First-principles data

With r²SCAN+U, we obtain for MnSb4O12 (P2) (remark: the magnetic order is undecided) a largest atomic magnetic moment of 2.73 μ_B, a saturation magnetization of 0.17 T and a ferromagnetic stabilization energy relative to the lowest competing magnetic order of 0.0 meV per magnetic atom.
With r²SCAN, we obtain for Mg3MnTe4 (magnesium manganese telluride) (P-43m) a largest atomic magnetic moment of 4.43 μ_B, a saturation magnetization of 0.00 T and a ferromagnetic stabilization energy relative to the lowest competing magnetic order of -4 meV per magnetic atom.
Calculations on BaMnSe2 (Pnma) with r²SCAN+rVV10 yield a largest atomic magnetic moment of 4.15 μ_B, a saturation magnetization of 0.00 T and a ferromagnetic stabilization energy relative to the lowest competing magnetic order of -108 meV per magnetic atom.
Experiment gives LaTiO3 (Pnma) an ordered moment of 0.46 μB (orthorhombic, for Ti). Experiment gives LaTiO3 (phase not stated) a saturation moment per atom of 0.0014 μB (4.2 K, weak ferromagnet). With r²SCAN+rVV10, we obtain for orthorhombic LaTiO3 (Pnma) a largest atomic magnetic moment of 0.54 μ_B, a saturation magnetization of 0.00 T, a modulus of the electron spin polarization P(EF) of 0.00 % and a ferromagnetic stabilization energy relative to the lowest competing magnetic order of -14 meV per magnetic atom.